First-principles data

With PBE0-D3(BJ)//ωB97X-D3(BJ), we obtain for the gas-phase dissociative ionization e⁻ + BMe(NMe2)2 → BMe(NMe2)⁺ + NMe2 + 2 e⁻ (remark: not checked against measurements) a thermochemical threshold at 0 K of 10.19 eV.